RPBE on rescaled r2SCAN geometries gives decohesion at a (0001) layer of cadmium atoms substituting for ruthenium in Ru (space group P63/mmc) (Γ_Cd = 3.95 nm⁻² (1 per 4 primitive 2D cells), cell charge q = 0, cleaved between atomic planes spaced by 2.13 Å) (remark: not checked against measurements; may be of another magnetic state) a change in unrelaxed cleavage energy per Cd atom with respect to the pristine crystal of -1.69 eV, a σ_max of the rigid traction–separation curve (estimated at the r²SCAN peak position) of 28.3 GPa and a relative shift of the maximum traction from the pure-crystal value, estimated at the opening of maximum traction in r2SCAN of -19.0 %.